First-principles data

Y2GeCl2 (R-3m, #166) by LDA => atomic volume 24.3 Å³/atom